Simulation summary

r2SCAN predicts that Y2Zr4In3N3 in C2/c has a states at the Fermi level of 0.30 per eV per atom.
r2SCAN predicts that InSn2 in I4/mmm has a states at the Fermi level of 0.46 per eV per atom.
r2SCAN predicts that CuAu8Ga2 in C2/m has a states at the Fermi level of 0.26 per eV per atom.
r2SCAN gives Ti2MnFePt2Ga2 in P-4m2 a states at the Fermi level of 0.60 per eV per atom.
r2SCAN predicts that Cr4AuGaC2 in P-6m2 has a states at the Fermi level of 0.42 per eV per atom.
r2SCAN gives Ba2AuZn in Amm2 a states at the Fermi level of 0.82 per eV per atom.
r2SCAN predicts that ScVPd6 in P4/mmm has a states at the Fermi level of 0.50 per eV per atom.
r2SCAN predicts that Ti5TaIr2 in P-4m2 has a states at the Fermi level of 0.86 per eV per atom.
r2SCAN predicts that MgNbPd6 in P4/mmm has a states at the Fermi level of 0.36 per eV per atom.
r2SCAN predicts that Cu3Ag3Zn2 in Amm2 has a states at the Fermi level of 0.25 per eV per atom.
r2SCAN predicts that Sc8CTe4S3 in R-3m has a states at the Fermi level of 0.37 per eV per atom.
r2SCAN gives Zr3WMn8 in P1 a states at the Fermi level of 0.86 per eV per atom.